Q: What does r²SCAN give for ScTe [P63/mmc]?
A: The E$_p$,mid/E$_p$,max of the three principal plasma energies is 1, the solar absorptance α$_s$ (flat surface) is 50 %, the visible light transmittance of a film 10 nm thick is 70 %, the plasmonic figure of merit −ε′/ε″ at 250 nm is 0.00, the optical reflectivity at a wavelength of 250 nm is 34 % and the reflectivity difference ΔR between polarisations at λ = 250 nm is 5 points.

Task: estimate the r²SCAN result for Pd5Se8 [F-43m].
Answer: E$_p$,mid/E$_p$,max of the three principal plasma energies 1, solar absorptance α$_s$ (flat surface) 46 %, visible light transmittance of a film 10 nm thick 26 %, plasmonic figure of merit −ε′/ε″ at 633 nm 0.03, optical reflectivity at a wavelength of 633 nm 57 % and reflectivity difference ΔR between polarisations at λ = 633 nm 0 points

Task: estimate the r²SCAN result for monoclinic La$_5$Ni$_2$Cu$_5$ [C2/m].
Answer: E$_p$,mid/E$_p$,max of the three principal plasma energies 0.82, solar absorptance α$_s$ (flat surface) 38 %, visible light transmittance of a film 200 nm thick 0.00 %, plasmonic figure of merit −ε′/ε″ at 555 nm 0.34, optical reflectivity at a wavelength of 555 nm 56 % and reflectivity difference ΔR between polarisations at λ = 555 nm 6 points

Task: estimate the r2SCAN+rVV10 result for InSnBi [Pnma].
Answer: E$_p$,mid/E$_p$,max of the three principal plasma energies 0.90, solar absorptance α$_s$ (flat surface) 18 %, visible light transmittance of a film 10 nm thick 13 %, plasmonic figure of merit −ε′/ε″ at 1550 nm 0.59, optical reflectivity at a wavelength of 1550 nm 84 % and reflectivity difference ΔR between polarisations at λ = 1550 nm 2 points

Task: estimate the r²SCAN result for hexagonal Ti$_3$SiC$_2$ (titanium silicocarbide) [P6$_3$/mmc].
Answer: E$_p$,mid/E$_p$,max of the three principal plasma energies 1, solar absorptance α$_s$ (flat surface) 46 %, visible light transmittance of a film 200 nm thick 0.00 %, plasmonic figure of merit −ε′/ε″ at 555 nm 0.00, optical reflectivity at a wavelength of 555 nm 51 % and reflectivity difference ΔR between polarisations at λ = 555 nm 3 points

Task: estimate the r²SCAN result for tetragonal Nb$_4$CoSi [P4/mcc].
Answer: E$_p$,mid/E$_p$,max of the three principal plasma energies 0.84, solar absorptance α$_s$ (flat surface) 40 %, visible light transmittance of a film 200 nm thick 0.00 %, plasmonic figure of merit −ε′/ε″ at 555 nm 0.01, optical reflectivity at a wavelength of 555 nm 59 % and reflectivity difference ΔR between polarisations at λ = 555 nm 10 points

Q: What does r²SCAN give for CaCdSn [P-62m] (remark: only rough, in a semimetal)?
A: The E$_p$,mid/E$_p$,max of the three principal plasma energies is 1.

Task: estimate the r²SCAN result for the uranium iron silicide UFe2Si2 [#139].
Answer: E$_p$,mid/E$_p$,max of the three principal plasma energies 0.79, solar absorptance α$_s$ (flat surface) 46 %, visible light transmittance of a film 10 nm thick 26 %, plasmonic figure of merit −ε′/ε″ at 633 nm 0.00, optical reflectivity at a wavelength of 633 nm 51 % and reflectivity difference ΔR between polarisations at λ = 633 nm 8 points

Q: What does r²SCAN give for CrB-type molybdenum monoboride?
A: The E$_p$,mid/E$_p$,max of the three principal plasma energies is 0.88, the solar absorptance α$_s$ (flat surface) is 35 %, the visible light transmittance of a film 10 nm thick is 24 %, the plasmonic figure of merit −ε′/ε″ at 633 nm is 0.45, the optical reflectivity at a wavelength of 633 nm is 63 % and the reflectivity difference ΔR between polarisations at λ = 633 nm is 9 points.

Task: estimate the r²SCAN result for tetragonal HfTaN [P4/nmm].
Answer: E$_p$,mid/E$_p$,max of the three principal plasma energies 1, solar absorptance α$_s$ (flat surface) 42 %, visible light transmittance of a film 200 nm thick 0.00 %, plasmonic figure of merit −ε′/ε″ at 555 nm 0.35, optical reflectivity at a wavelength of 555 nm 53 % and reflectivity difference ΔR between polarisations at λ = 555 nm 6 points

Q: What does r²SCAN give for tetragonal LaFe$_2$Ge$_2$ [I4/mmm]?
A: The E$_p$,mid/E$_p$,max of the three principal plasma energies is 0.90, the solar absorptance α$_s$ (flat surface) is 49 %, the visible light transmittance of a film 10 nm thick is 31 %, the plasmonic figure of merit −ε′/ε″ at 633 nm is 0.00, the optical reflectivity at a wavelength of 633 nm is 45 % and the reflectivity difference ΔR between polarisations at λ = 633 nm is 2 points.

Q: What does r²SCAN give for orthorhombic Nd$_4$HgTe$_3$ [Cmmm]?
A: The E$_p$,mid/E$_p$,max of the three principal plasma energies is 0.84, the solar absorptance α$_s$ (flat surface) is 55 %, the visible light transmittance of a film 10 nm thick is 49 %, the plasmonic figure of merit −ε′/ε″ at 300 nm is 0.00, the optical reflectivity at a wavelength of 300 nm is 29 % and the reflectivity difference ΔR between polarisations at λ = 300 nm is 3 points.

Q: What does r²SCAN give for RhZn6 [Cmmm]?
A: The E$_p$,mid/E$_p$,max of the three principal plasma energies is 0.96, the solar absorptance α$_s$ (flat surface) is 38 %, the visible light transmittance of a film 10 nm thick is 29 %, the plasmonic figure of merit −ε′/ε″ at 633 nm is 0.08, the optical reflectivity at a wavelength of 633 nm is 51 % and the reflectivity difference ΔR between polarisations at λ = 633 nm is 16 points.

Task: estimate the r2SCAN+rVV10 result for orthorhombic Sc$_2$Si [Pnma].
Answer: E$_p$,mid/E$_p$,max of the three principal plasma energies 0.76, solar absorptance α$_s$ (flat surface) 53 %, visible light transmittance of a film 10 nm thick 24 %, plasmonic figure of merit −ε′/ε″ at 633 nm 0.00, optical reflectivity at a wavelength of 633 nm 45 % and reflectivity difference ΔR between polarisations at λ = 633 nm 4 points

Q: What does r2SCAN+rVV10 give for TaVC [P2/m]?
A: The E$_p$,mid/E$_p$,max of the three principal plasma energies is 0.95, the solar absorptance α$_s$ (flat surface) is 45 %, the visible light transmittance of a film 10 nm thick is 21 %, the plasmonic figure of merit −ε′/ε″ at 633 nm is 0.00, the optical reflectivity at a wavelength of 633 nm is 52 % and the reflectivity difference ΔR between polarisations at λ = 633 nm is 3 points.

Task: estimate the r²SCAN result for Sc6S5 [C2/m].
Answer: E$_p$,mid/E$_p$,max of the three principal plasma energies 0.99, solar absorptance α$_s$ (flat surface) 35 %, visible light transmittance of a film 10 nm thick 48 %, plasmonic figure of merit −ε′/ε″ at 633 nm 1.10, optical reflectivity at a wavelength of 633 nm 69 % and reflectivity difference ΔR between polarisations at λ = 633 nm 3 points